bare Pt(111), one impact of a neutral 6.8 eV Xe atom, incident at 45° from the normal, on a line that passes 1.69 Å from Pt at the top and 0.41 Å from Pt at the top, slab at 0 K by r2SCAN molecular dynamics (remark: one trajectory, not a mean) → final E_k(remaining atoms) at t = 415 fs 0.81 eV, potential-energy increase ΔE_p in the final frame, at 415 fs 0.90 eV, energy lost to the surrounding solid (modeled as damping) by the end of the simulation at 415 fs 0.47 eV
adsorbate-free W(100), one impact of a neutral 15 eV He atom, incident along the normal, on a line that passes 0.55 Å from W at the top and 1.49 Å from W 1.5 Å below the top, slab at 0 K by r2SCAN molecular dynamics (remark: one trajectory, not a mean) → final E_k(remaining atoms) at t = 99 fs 0.24 eV, potential-energy increase ΔE_p in the final frame, at 99 fs 0.59 eV, energy lost to the surrounding solid (modeled as damping) by the end of the simulation at 99 fs 0.01 eV